Compound; Space group; System; Method; Remark; Result
tetragonal Sc3SiO; P4/mbm; -; PBEsol; -; "density of states within about 0.4 eV of the Fermi level 0.637 states/eV per atom; shear modulus (Hill average) 68.73 GPa; Young's modulus (Hill average) 173.2 GPa; elastic constant C11 236.0 GPa; elastic constant C12 63.64 GPa; elastic constant C13 73.58 GPa"
Pd5Pb7; I4mm; -; vdW-DF; -; density of states within about 0.4 eV of the Fermi level 0.457 states/eV per atom
orthorhombic Ba2Al3NiGe4; C222; -; PBEsol; -; "density of states within about 0.4 eV of the Fermi level 0.449 states/eV per atom; highest zone-centre vibration of the computed cell 301.8 cm⁻¹"
orthorhombic Ti3Ta2NbV3Ru3; Cmm2; -; optB86b-vdW; -; density of states within about 0.4 eV of the Fermi level 0.969 states/eV per atom
orthorhombic TiSe; Pnma; -; LDA; -; density of states within about 0.4 eV of the Fermi level 0.616 states/eV per atom
Ti2Ni5Pd; I4/mmm; -; LDA; -; density of states within about 0.4 eV of the Fermi level 0.893 states/eV per atom
tetragonal CdMgSn; P4/nmm; on the lattice of CdMnSn; LDA; -; density of states within about 0.4 eV of the Fermi level 0.350 states/eV per atom
orthorhombic SrMgScPt2; F222; -; LAK; -; density of states within about 0.4 eV of the Fermi level 0.484 states/eV per atom
tetragonal Ba2SrCa7Zn2; I4mm; on the lattice of Ba2SrCa7Mg2; PBEsol; -; density of states within about 0.4 eV of the Fermi level 1.191 states/eV per atom
monoclinic Y6P3TeSe2; C2/m; on the lattice of Sc6P3TeSe2; r²SCAN+D3(BJ); -; density of states within about 0.4 eV of the Fermi level 0.281 states/eV per atom
Mg2AgPtSb2; P-4m2; -; r²SCAN-L; -; "density of states within about 0.4 eV of the Fermi level 0.261 states/eV per atom; energy of mixing from MgPtSb and MgAgSb in the F-43m structure -7.831 meV/atom"
half-Heusler YbPtSb; -; -; r2SCAN; doubtful; density of states within about 0.4 eV of the Fermi level 5.617 states/eV per atom
tetragonal Sc3Co2Sn; P4/mmm; -; r2SCAN; doubtful: it relaxed to a cell whose proportions differ from the given one's by over 8%; "density of states within about 0.4 eV of the Fermi level 0.346 states/eV per atom; spin polarisation near the Fermi level 36.26 %; highest zone-centre vibration of the computed cell 280.8 cm⁻¹; largest spin moment on one atom 1.474 μB"
Ta2AlC; Cm; -; HSE03; -; density of states within about 0.4 eV of the Fermi level 0.267 states/eV per atom
orthorhombic Cu3Rh; Immm; -; r2SCAN; -; "density of states within about 0.4 eV of the Fermi level 0.794 states/eV per atom; highest zone-centre vibration of the computed cell 250.7 cm⁻¹"
CuAl2O4; Fd-3m; -; r²SCAN+D3(BJ)-ATM; doubtful: the cell's symmetry or starting geometry may have kept it from a lower structure; density of states within about 0.4 eV of the Fermi level 0.425 states/eV per atom